| formula | symmetry | case | method | average DOS within approximately ±0.4 eV of the Fermi level [states/eV per atom] |
|---|---|---|---|---|
| triclinic YRuAl11 | P-1, triclinic | neutral Al monovacancy (V_{Al}) (next to 12 Al, 1 Ru and 1 Y), periodic cell with 26 atoms | HSE06 | 0.327 |